{"compound": "bcc W Σ3(111)[1-10] symmetric tilt grain boundary with interstitial C", "system": "one C atom per 0.17 nm² of boundary, pulled along its normal at 0 K with the lateral lattice held, 30-site bicrystal 4.5 Å across at its narrowest with boundaries 14 Å apart", "method": "DFT-PBEsol", "remark": "not checked against measurements", "last normal stress before it first gives way [GPa]": 40.8}